beta-BaZn2As2 (space group I4/mmm), neutral Zn vacancy, 25-atom cell, from the pure elements; r2SCAN (remark: doubtful: it includes the strain energy of another functional's geometry); formation enthalpy: 1.43 eV